First-principles data

| Crystal | System | Functional | Remark | Surface density that minimises the energy per adsorbed molecule (3.9, 4.55 and 5.47 compared) [molecules/nm²] |
|---|---|---|---|---|
| bare WC(0001), ending in W | ordered monolayer of the amine C8H19N (R-NH2 → RNH2*, R = octyl) | BEEF-vdW on rev-vdW-DF2 geometries | this kind of calculation missed its lab check | 4.55 |